First-principles data

| compound | case | theory | remark | result |
|---|---|---|---|---|
| melt-quenched amorphous germanium-selenium-sulfur (13 at.% Ge, 23 at.% Se and 64 at.% S) | - | r²SCAN+rVV10 | a learned potential made the glass | density 2.832 g/cm³; Young's modulus 10.786 GPa; mean coordination 2.260; mean bond length 2.204 Å; formation energy -0.044 eV/atom |
| amorphous HfSiO4 | P on Hf's site | HSE06 | this method failed its lab check; a learned potential made the glass | standard deviation over sites of the transition level above valence band (+1/0) 0.41 eV; standard deviation over sites of the transition level above valence band (0/-1) 0.53 eV; standard deviation over sites of the transition level above valence band (+1/-1) 0.40 eV |
| melt-quenched amorphous antimony-selenium (48 at.% Sb and 52 at.% Se) | - | r²SCAN | a learned potential made the glass | static dielectric constant 28.279 |
| melt-quenched amorphous Hf-Sc-O (cation ratio Hf:Sc = 51:49) | - | r²SCAN+rVV10 | a learned potential made the glass | mean Born charge (Hf) 4.92 e; mean Born charge (O) -2.49 e; mean Born charge (Sc) 3.78 e |
| melt-quenched amorphous Li-doped Al₂O₃ (20 cation % Li) | - | r²SCAN+rVV10 | a learned potential made the glass | Cahill-Pohl minimum thermal conductivity at 300 K 1.4 W/(m K); Cahill-Pohl minimum thermal conductivity at high temperature 1.9 W/(m K); longitudinal speed of sound 7.86 km/s; transverse speed of sound 4.38 km/s |
| melt-quenched amorphous Zn-doped SiO₂ (14 cation % Zn) | - | r²SCAN+rVV10 | a learned potential made the glass; this method failed its lab check; its conductivities tend to be low | Allen-Feldman thermal conductivity (600 K) 1.05 W/(m K) |
| a-Cr₂AlC | - | r²SCAN | a learned potential made the glass | Kubo-Greenwood resistivity at 300 K 222 μΩ cm |
| melt-quenched amorphous germanium-arsenic-selenium (42 at.% Ge, 28 at.% As and 30 at.% Se) | - | r²SCAN+rVV10 | a learned potential made the glass | harmonic heat capacity (500 K) 0.325 J/(g K); harmonic heat capacity (600 K) 0.327 J/(g K) |
| amorphous Zr48Al31Hf21 oxide | - | r²SCAN+rVV10 | a learned potential made the glass; this method failed its lab check; its conductivities tend to be low | Allen-Feldman thermal conductivity at 300 K 0.947 W/(m K); thermal diffusivity at 300 K 0.380 mm²/s |
| melt-quenched amorphous HZO (Zr:Hf = 87:13) | - | r²SCAN+rVV10 | a learned potential made the glass | mean Born charge (Hf) 5.15 e; mean Born charge (O) -2.60 e; mean Born charge (Zr) 5.20 e |
| melt-quenched amorphous arsenic-antimony-tellurium-selenium (17 at.% As, 24 at.% Sb, 8 at.% Te and 51 at.% Se) | - | r²SCAN+rVV10 | a learned potential made the glass; this method failed its lab check; its conductivities tend to be low | Allen-Feldman thermal conductivity at 300 K 0.156 W/(m K); thermal diffusivity at 300 K 0.119 mm²/s |
| melt-quenched amorphous Si₂₇.₄Zr₈.₆O₄₈N₁₆ | - | r²SCAN+rVV10 | a learned potential made the glass | mean Born charge (N) -2.29 e; mean Born charge (O) -1.94 e; mean Born charge (Si) 3.33 e; mean Born charge (Zr) 4.38 e |
| amorphous Hf77Al15Zr8 oxide | - | r²SCAN+rVV10 | a learned potential made the glass | Cahill-Pohl minimum thermal conductivity at 300 K 0.94 W/(m K); Cahill-Pohl minimum thermal conductivity at high temperature 1.0 W/(m K); longitudinal speed of sound 4.81 km/s; transverse speed of sound 2.55 km/s |
| melt-quenched amorphous Ta/Y-doped SiO₂ (9 cation % Ta and 8 cation % Y) | - | r²SCAN | a learned potential made the glass | theoretical gap with tail states 4.366 eV |
| melt-quenched amorphous Sn-Al-In-O (cation ratio Sn:Al:In = 66:28:6) | - | r²SCAN+rVV10 | a learned potential made the glass | density 5.853 g/cm³; Young's modulus 131.047 GPa; mean coordination of the cations 5.552; mean bond length 2.015 Å; formation energy -2.101 eV/atom |
| amorphous Zr63Si31Hf6 oxide | - | r²SCAN+rVV10 | a learned potential made the glass; this method failed its lab check; its conductivities tend to be low | Allen-Feldman thermal conductivity at 300 K 0.824 W/(m K); thermal diffusivity at 300 K 0.368 mm²/s |
| amorphous Al34Ti13Te53 oxide | - | r²SCAN+rVV10 | a learned potential made the glass | electronic dielectric constant 4.03; static dielectric constant 16.6 |
| melt-quenched amorphous Zr₂Al₂O₇ | Ce(Zr) center | HSE06 | this method missed its lab check; a learned potential made the glass | standard deviation over sites of the vertical level above valence band (charge 0 to -1) 0.14 eV; standard deviation over sites of the vertical level above valence band (charge -1 to 0) 0.38 eV |
| amorphous Ta50Ti22Ge20Nb8 oxide | - | r²SCAN+rVV10 | a learned potential made the glass; this method failed its lab check; its conductivities tend to be low | Allen-Feldman thermal conductivity at 300 K 0.670 W/(m K); thermal diffusivity at 300 K 0.310 mm²/s |
| melt-quenched amorphous Al-Ti-Y-O (cation ratio Al:Ti:Y = 55:30:15) | - | r²SCAN+rVV10 | a learned potential made the glass; this method failed its lab check; its conductivities tend to be low | Allen-Feldman thermal conductivity (600 K) 1.45 W/(m K) |
| melt-quenched amorphous Si:H (29 at.% H, mass density 2.056 g cm⁻³) | - | r²SCAN with HSE06's shift | a learned potential made the glass; this method failed a lab check: refractive index | refractive index at 633 nm 3.535 |
| melt-quenched amorphous Hf-Si-Al-Y-O (cation ratio Hf:Si:Al:Y = 45:34:11:10) | - | r²SCAN+rVV10 | a learned potential made the glass | density 6.01 g/cm³ |
| amorphous WO3 | N on O's site, mean over sites | HSE06 | this method failed its lab check; a learned potential made the glass | effective correlation energy U (charge 0) -1.04 eV |
| amorphous copper-niobium-titanium-zirconium-cobalt (22.5 at.% Cu, 22.5 at.% Nb, 22.5 at.% Ti, 22.5 at.% Zr and 10 at.% Co) | - | r²SCAN | a learned potential made the glass; this method failed its lab check | vibrational thermal conductivity at 300 K 0.71 W/(m K) |